Computed values

| formula | space group | system | functional | remark | result | expt. |
|---|---|---|---|---|---|---|
| ZrNbSb | I4/mmm, tetragonal | (100) biaxial strain, ε = +2% | DFT-r2SCAN | - | cell length c 15.29 Å; ρ 7.906 g/cm³; average distance from each atom to its closest neighbor 2.914 Å; shortest bond length from Sb to its first coordination sphere 2.905 Å; longest Sb–X distance (X = first-shell neighbor) 2.976 Å; (100) out-of-plane strain -2.904 % | - |
| SO2 | P212121 | at 2 GPa | r2SCAN+D3(BJ) | doubtful | cell length c 8.267 Å; volume change -12.94 % | - |
| alpha-TeO2 | P41212 | +1.2% uniaxial strain along [100] | DFT-r2SCAN | - | cell length c 7.701 Å; ρ 5.860 g/cm³; average distance from each atom to its closest neighbor 1.884 Å; shortest bond length from O to its first coordination sphere 1.884 Å; longest O–X distance (X = first-shell neighbor) 2.127 Å; average strain perpendicular to the loading direction -0.570 % | unstrained TeO2 (tetragonal, P41212): density = 5.99 g/cm³ (298 K, X-ray density); unstrained TeO2 (α (paratellurite), P41212): a = 4.812, c = 7.616 Å (Guinier X-ray powder diffraction) |
| InGeCrF<sub>6</sub> | P3, trigonal | - | rVV10 | doubtful | cell length c 5.232 Å; shortest bond length from Ge to its first coordination sphere 2.035 Å; longest Ge–X distance (X = first-shell neighbor) 2.035 Å | - |